DFT results

free pair of neutral aluminum and nickel atoms, lowest electronic state found, relative to the separated-atom limit | scalar-relativistic PBE0 (remark: not checked against measurements) | interaction energy (0.5 Å apart): 717.9 eV | interaction energy (0.6 Å apart): 412.2 eV | interaction energy (0.7 Å apart): 248.1 eV | interaction energy (0.8 Å apart): 147.2 eV | interaction energy (0.9 Å apart): 86.97 eV | interaction energy (1 Å apart): 51.80 eV
CH3/Al3Ti(110) adlayer system with Al termination, supercell area of 1.4 nm² | RPBE//rev-vdW-DF2 (remark: not checked against measurements; the surface itself rearranges; at best metastable in rev-vdW-DF2; may be far too high, as forms that rebuild the surface were set aside) | mean adsorption energy per adsorbate (negative if bound) (11.4 per nm²): -0.98 eV | mean adsorption energy per adsorbate (negative if bound) (12.9 per nm²): -0.82 eV | mean adsorption energy per adsorbate (negative if bound) (13.6 per nm²): -0.76 eV
In-doped wurtzite GaN with In on 8.33% of cation sites, (0001) film, in-plane biaxial strain 0%, a single quasi-random Ga44In4N48 configuration | HSE06 on r²SCAN+rVV10 geometries (remark: this method missed its lab check) | calculated band gap (counting any defect levels): 2.93 eV
amorphous SiO2 on rutile SnO2(101), O atom (bonded to 2 Si at 1.59 to 1.60 Å with an angle of 142°; 5.5 Å into the amorphous SiO2 from the interface) in a stack | hybrid DFT (HSE06) (remark: one small model of the interface) | intrinsic-atomic-orbital (IAO) charge of O (ground state): -0.93 e
N on O's site in amorphous Ga-Zn oxide (Ga:Zn = 1:5) | hybrid DFT (HSE06) (remark: a learned potential made the glass; not checked against measurements, and a related check on crystals missed) | standard deviation over sites of the transition level (+1/-1): 0.35 eV | standard deviation over sites of the transition level above valence band (+1/-1): 0.36 eV
diffusion of the Ru vacancy along the Σ7 (321)[-111] symmetric tilt grain boundary in CsCl-type RuAl | DFT (r2SCAN) (remark: not checked against measurements) | segregation energy from the same defect in bulk RuAl (negative if bound): -1.00 eV
amorphous TiO2 surface with an OH density of 4.1 nm⁻², reaction Ru(tmm)(CO)3 → Ru(tmm)(CO)2* + CO (Ru(tmm)(CO)3 = tricarbonyl(trimethylenemethane)ruthenium) at a full inhibitor layer of pyridine (bound by pyridine + H* → C5H6N*; 1.4 per nm²), less one molecule per cell,, surface cell area 1.46 nm² | ωB97M-V//r²SCAN+rVV10 (remark: not checked against measurements; one patch of a glass that a learned potential made) | reaction energy (from the separated reactants to the adsorbed products): 0.14 eV | reaction energy (from the separated reactants to the separated products): 0.44 eV
InGaZnO4 quenched into the amorphous state at 270 K ps⁻¹, In atom (bonded to 5 O; 3.39 Å from the defect) at interstitial H (charge -1; as a hydroxyl; nearest metals Zn at 2.4 Å, Zn at 2.5 Å, Ga at 2.5 Å, Zn at 2.9 Å and Zn at 3.1 Å) | DFT (r2SCAN) (remark: not checked against measurements; a learned potential made the glass; metals trap two of the electrons, and in HSE06 such forms are almost never as stable as charge +1; without the cell's charged background, about 0.2 eV higher per unit of positive charge; with the core hole its sign may differ) | initial-state In 1s binding-energy shift (relative to its element's mean in the defect-free film): 0.26 eV | initial-state In 1s binding-energy shift (relative to the same atom without the defect): 0.11 eV